Within EAM (force field), Pt2AuCu (P4mm) is found to have an arithmetic mean of the Voigt and Reuss shear moduli of 53.35 GPa, a Hill Young's modulus EH of 146.8 GPa, a C11 of 301.4 GPa, a C12 of 151.5 GPa, a C13 of 173.7 GPa and a C33 of 208.6 GPa.
Within vdW-DF2, BaSrAu2P2 (P-3m1) is found to have an arithmetic mean of the Voigt and Reuss shear moduli of 27.61 GPa, a Hill Young's modulus EH of 70.00 GPa, a C11 of 103.1 GPa, a C12 of 41.05 GPa, a C13 of 23.48 GPa and a C33 of 78.65 GPa.
Within rVV10, rhombohedral SnAs2Te4 (R-3m) is found to have an arithmetic mean of the Voigt and Reuss shear moduli of 23.86 GPa, a Hill Young's modulus EH of 59.54 GPa, a C11 of 80.71 GPa, a C12 of 21.88 GPa, a C13 of 27.90 GPa and a C33 of 46.62 GPa.
MgY2ScO (P4/mmm) was studied in SevenNet-0 (machine-learned potential), where its arithmetic mean of the Voigt and Reuss shear moduli equals 38.50 GPa, its Hill Young's modulus EH equals 99.48 GPa, its C11 equals 138.4 GPa, its C12 equals 35.08 GPa, its C13 equals 57.33 GPa and its C33 equals 144.1 GPa.
monoclinic ordered CsK0.5Rb0.5AgSb (Pm) was studied in DFT-PBEsol, where its arithmetic mean of the Voigt and Reuss shear moduli equals 6.55 GPa, its Hill Young's modulus EH equals 17.36 GPa, its ω_max(Γ) of the simulation cell equals 193.4 1/cm, its enthalpy of mixing ΔH_mix from the Ama2 end members CsRbAgSb and CsKAgSb equals -0.236 meV/atom, its isotropic Poisson ratio (VRH) equals 0.326 and its isotropic aggregate VP equals 2.329 km/s.
Within PET-OMAD-S (machine-learned potential), monoclinic In4N3P (Cm) is found to have an arithmetic mean of the Voigt and Reuss shear moduli of 40.46 GPa, a Hill Young's modulus EH of 107.5 GPa, an isotropic Poisson ratio (VRH) of 0.328, a Vickers hardness HV from an empirical formula of 6.110 GPa, an isotropic aggregate VP of 5.037 km/s and a transverse elastic wave velocity in the polycrystal of 2.548 km/s.
LuCuO2 (R-3m) was studied in BLYP, where its arithmetic mean of the Voigt and Reuss shear moduli equals 38.22 GPa, its Hill Young's modulus EH equals 102.9 GPa, its C11 equals 171.1 GPa, its C12 equals 52.67 GPa and its C13 equals 79.30 GPa.
Within PET-MAD-S 1.6 (machine-learned potential), monoclinic Na3CuAgAuC6 (Cm) is found to have an arithmetic mean of the Voigt and Reuss shear moduli of 22.31 GPa, a Hill Young's modulus EH of 57.68 GPa, an ω_max(Γ) of the simulation cell of 2001 1/cm, an enthalpy of mixing ΔH_mix from the C2/m end members Na3Ag2AuC6 and Na3Cu2AuC6 of 0.777 meV/atom, an isotropic Poisson ratio (VRH) of 0.293 and an isotropic aggregate VP of 4.370 km/s.
tetragonal Cu2AgAl3 (P4/mmm) was studied in EAM (force field) (remark: doubtful: it relaxed to a cell whose proportions differ from the given one's by over 8%), where its arithmetic mean of the Voigt and Reuss shear moduli equals 34.06 GPa, its Hill Young's modulus EH equals 92.34 GPa, its C11 equals 175.2 GPa, its C12 equals 69.14 GPa, its C13 equals 90.37 GPa and its C33 equals 118.2 GPa.
Within SevenNet-0 (machine-learned potential), trigonal MgCu2Se2 (P-3m1) is found to have an arithmetic mean of the Voigt and Reuss shear moduli of 24.52 GPa, a Hill Young's modulus EH of 65.44 GPa, a C11 of 93.58 GPa, a C12 of 54.96 GPa, a C13 of 44.70 GPa and a C33 of 118.0 GPa.
Zr8Sn3Ge (P422) was studied in PET-OMat-S (machine-learned potential), where its arithmetic mean of the Voigt and Reuss shear moduli equals 73.37 GPa, its Hill Young's modulus EH equals 179.2 GPa, its C11 equals 187.8 GPa, its C12 equals 60.93 GPa, its C13 equals 63.48 GPa and its C33 equals 214.1 GPa.
Within DFT-PBEsol, orthorhombic ordered Ga0.75Al0.25P0.5Sb0.5 (Amm2) is found to have an arithmetic mean of the Voigt and Reuss shear moduli of 38.17 GPa, a Hill Young's modulus EH of 95.91 GPa, an isotropic Poisson ratio (VRH) of 0.256, a Vickers hardness HV from an empirical formula of 5.763 GPa and an isotropic aggregate VP of 5.005 km/s.
Within PET-MAD-S 1.6+D3(BJ) (machine-learned potential), hexagonal CaAlSbO (P63mc) is found to have an arithmetic mean of the Voigt and Reuss shear moduli of 37.17 GPa, a Hill Young's modulus EH of 93.03 GPa, a C11 of 118.3 GPa, a C12 of 43.15 GPa, a C13 of 35.09 GPa and a C33 of 101.2 GPa.
trigonal RhPt2 (P-3m1) was studied in PET-OMAD-S (machine-learned potential), where its arithmetic mean of the Voigt and Reuss shear moduli equals 95.00 GPa, its Hill Young's modulus EH equals 254.9 GPa, its C11 equals 410.8 GPa, its C12 equals 210.4 GPa, its C13 equals 186.1 GPa and its C33 equals 423.4 GPa.
Within MACE-MPA-0 (machine-learned potential), tetragonal Re2CoAl3 (P4/mmm) is found to have an arithmetic mean of the Voigt and Reuss shear moduli of 55.79 GPa, a Hill Young's modulus EH of 154.4 GPa, a C11 of 234.8 GPa, a C12 of 216.4 GPa, a C13 of 197.8 GPa and a C33 of 303.8 GPa.
Within PET-OMAD-S+D3(BJ) (machine-learned potential), orthorhombic KLi2Bi (Pmmn) is found to have an arithmetic mean of the Voigt and Reuss shear moduli of 16.17 GPa, a Hill Young's modulus EH of 38.34 GPa, an isotropic Poisson ratio (VRH) of 0.185, an isotropic aggregate VP of 3.138 km/s, a transverse elastic wave velocity in the polycrystal of 1.950 km/s and a Debye temperature (elastic) of 217.2 K.